First-principles data

With MACE-MPA-0 (machine-learned potential), we obtain for AgInSn (R3m) a lowest optical phonon at the zone centre (negative if imaginary) of 42.37 cm⁻¹.